[a learned potential, quasi-harmonic to first order, on a structure that the potential relaxed and DFT didn't] Na2PdC2 (P-3m1): MLIP-predicted CLTE at room temperature, averaged over the three axes = 21.9 10⁻⁶/K, Grüneisen γ (300 K, ML potential) = 1.15, thermal pressure coefficient αK_T at room temperature (MLIP) = 2.20 MPa/K, α_a(300 K) from a machine-learned interatomic potential = 35.7 10⁻⁶/K, linear thermal expansion coefficient along the b axis at room temperature from a machine-learned potential = 35.7 10⁻⁶/K, α_c (300 K, MLIP) = -5.8 10⁻⁶/K
[a learned potential, quasi-harmonic to first order, on a structure that the potential relaxed and DFT didn't] Zr2SnB (P6_3/mmc): MLIP-predicted CLTE at room temperature, averaged over the three axes = 7.1 10⁻⁶/K, MLIP-predicted mean CLTE, 300 K to 1000 K = 7.7 10⁻⁶/K, Grüneisen γ (300 K, ML potential) = 1.35, thermal pressure coefficient αK_T at room temperature (MLIP) = 2.53 MPa/K, α_a(300 K) from a machine-learned interatomic potential = 7.1 10⁻⁶/K, linear thermal expansion coefficient along the b axis at room temperature from a machine-learned potential = 7.1 10⁻⁶/K
[a learned potential, quasi-harmonic to first order, on a structure that the potential relaxed and DFT didn't] anti-Th3P4-type La4Bi3: MLIP-predicted CLTE at room temperature, averaged over the three axes = 11.1 10⁻⁶/K, MLIP-predicted mean CLTE, 300 K to 1000 K = 11.2 10⁻⁶/K, Grüneisen γ (300 K, ML potential) = 1.57, thermal pressure coefficient αK_T at room temperature (MLIP) = 1.93 MPa/K, α_a(300 K) from a machine-learned interatomic potential = 11.1 10⁻⁶/K, linear thermal expansion coefficient along the b axis at room temperature from a machine-learned potential = 11.1 10⁻⁶/K
[a learned potential, quasi-harmonic to first order, on a structure that the potential relaxed and DFT didn't] Rh5Cd2ZnB2 (P4/mbm): MLIP-predicted CLTE at room temperature, averaged over the three axes = 9.9 10⁻⁶/K, MLIP-predicted mean CLTE, 300 K to 1000 K = 10.6 10⁻⁶/K, Grüneisen γ (300 K, ML potential) = 2.00, thermal pressure coefficient αK_T at room temperature (MLIP) = 5.69 MPa/K, α_a(300 K) from a machine-learned interatomic potential = 10.5 10⁻⁶/K, linear thermal expansion coefficient along the b axis at room temperature from a machine-learned potential = 10.5 10⁻⁶/K